First-principles data

| formula | system | functional | remark | result |
|---|---|---|---|---|
| glassy Al3O3N | reaction Al-N + H2O → Al-OH + H-N of one molecule with one Al-N bond, at one 1.87 Å bond picked for a low transition state, with the attacked Al bonded to 2 O and 2 N, and the leaving N to 4 Al at angles of 82°, 110° and 156° to the bond, in the product | r²SCAN+rVV10 | a learned potential made the glass; other bonds change too | distance between the attacked Al and the leaving N 2.51 Å; r(Al_attacked–O_molecule) 1.86 Å; O(molecule)–H(transferred) distance 2.04 Å; distance between the leaving-group nitrogen and the transferring hydrogen 1.02 Å |
| glassy AlN | reaction Al-N + H2 → Al-H + H-N of one molecule with one Al-N bond, at one 2.06 Å bond picked as typical, with the attacked Al bonded to 4 N, and the leaving N to 5 Al at angles of 90°, 96°, 110° and 154° to the bond, in the product | r²SCAN+rVV10 | a learned potential made the glass; other bonds change too; the molecule falls apart with no barrier | distance between the attacked Al and the leaving N 3.08 Å; d(Al–H) between the attacked atom and the attacking atom from the molecule 1.66 Å; attacking hydrogen–transferred hydrogen separation 1.69 Å; distance between the leaving-group nitrogen and the transferring hydrogen 1.02 Å |